Simulation summary

diffusion of the Si vacancy along the coincidence interface of tetragonal MoSi2(110) with Si-terminated 3C-SiC(111), domain-matched at 4:9 surface unit cells, 0.1° twist, SiC carrying strains of -2% and -2.3%
functional: RPBE
remark: the same calculation in r2SCAN missed its lab check; an idealized interface
migration barrier in the easiest direction minus the bulk's, plus the segregation energy: -0.11 eV

grain-boundary diffusion of the Al self-interstitial atom in CsCl-type RuAl along the Σ3 (112) symmetric [1-10] tilt boundary
functional: RPBE
remark: not checked against measurements; the defect's lowest form includes an antisite, and might come apart; a path might leave an antisite behind
migration barrier in the easiest direction minus the bulk's, plus the segregation energy: -0.98 eV

diffusion of the Si self-interstitial along the (211) twin boundary in C11b WSi2
functional: r2SCAN meta-GGA
remark: not checked against measurements
migration barrier in the easiest direction minus the bulk's, plus the segregation energy: -3.32 eV

diffusion of the Si self-interstitial along the (112)[1-10] symmetric tilt grain boundary in C11b MoSi2
functional: DFT (PBEsol)
remark: not checked against measurements
migration barrier in the easiest direction minus the bulk's, plus the segregation energy: -3.38 eV